Calculated properties

Formula; Case; Functional; Remark; ¹¹⁵In C_Q [MHz]; Electric field gradient asymmetry parameter
a-InGaZnO4; "In atom (bonded to 6 O; 3.64 Å from the defect) at an O vacancy (charge +2; the missing O was bonded to 2 In and 1 Zn; nearest metals In at 1.9 Å, In at 2.3 Å, Zn at 2.4 Å, Ga at 3.4 Å and Ga at 3.5 Å)"; DFT (r2SCAN); "such values missed their lab check, which had only other elements; a learned potential made the glass; includes a lasting rearrangement of the glass"; -329; 0.33